Calculated properties

Ti2Se (No. 194), (0001) biaxial strain, ε = -2.4% by r2SCAN → strain along the (0001) plane normal 1.455 %